Computed values

r²SCAN+U+rVV10 gives monoclinic Cs3MoBr7 (Cm, no. 8) a m_e* along b of 2.0 mₑ, a m_e* at 3° from the (100) plane normal of 3.5 mₑ and an electron mass 3° off the c-axis of 16 mₑ.
r²SCAN+rVV10 gives orthorhombic Sr2LaGaSe5 (Cmc2_1, no. 36) an electric field gradient V_zz at La of 1.14 ×10²¹ V/m², an electric field gradient asymmetry η at the lanthanum nucleus of 0.25, an unsigned quadrupole coupling constant (QCC) of La of 5.68 MHz, a highest nuclear quadrupole resonance frequency of lanthanum of 1.21 MHz, an electric field gradient V_zz at Ga of -4.54 ×10²¹ V/m² and an electric field gradient asymmetry η at the gallium nucleus of 0.26.